CdHg5Se2Te4 in Cm, neutral Se interstitial, 36-atom cell by DFT-LDA -> computed energy separation between the highest filled and lowest empty states 0.000 eV